- BaSnO<sub>3</sub> (P2<sub>1</sub>/c): r2SCAN shifted to the HSE06 gap static refractive index n(0) 1.96, ε<sub>∞</sub> 3.83, n at 589 nm 2.00, long-wavelength birefringence 0.036, optical birefringence at 589 nm 0.036, constringence 35 [lab value: BaSnO3 (Pm-3m): refractive index = 2.35 (single crystal, at 355 nm, melt-grown, ellipsometry); BaSnO3 (cubic perovskite, Pm-3m): electronic permittivity = 3.3 (single crystal)]
- K<sub>2</sub>Ni<sub>2</sub>Mo<sub>3</sub>O<sub>12</sub> (P2<sub>1</sub>/c): r2SCAN+U shifted to the HSE06 gap static refractive index n(0) 1.92, ε<sub>∞</sub> 3.69, n at 589 nm 1.97, long-wavelength birefringence 0.027, optical birefringence at 589 nm 0.030, constringence 26
- PbCd(CO<sub>3</sub>)<sub>2</sub> (R-3): r2SCAN shifted to the HSE06 gap static refractive index n(0) 1.83, ε<sub>∞</sub> 3.35, n at 589 nm 1.86, long-wavelength birefringence 0.184, optical birefringence at 589 nm 0.198, constringence 36
- NpSCl (Pmmn): r2SCAN+rVV10 shifted to the HSE06 gap static refractive index n(0) 2.25, ε<sub>∞</sub> 5.06, n at 589 nm 2.35, long-wavelength birefringence 0.085, optical birefringence at 589 nm 0.117, constringence 14